* a-HfO2 (6.7 OH/nm²), (cyclopentadienyl)tris(dimethylamido)zirconium adsorbed on a full inhibitor layer of (dimethylamino)trimethylsilane (bound by SiMe3(NMe2) + H* → SiC3H9* + C2H7N; 2.5 per nm²), less one molecule per cell,, A = 1.19 nm², P = 10 Pa: transition-state theory on r2SCAN+rVV10 (remark: not checked against measurements; one patch of a glass that a learned potential made; with estimated vibrations) base-10 logarithm of the equilibrium fractional coverage of the intact adsorbate at 250 °C, without reactions -4.9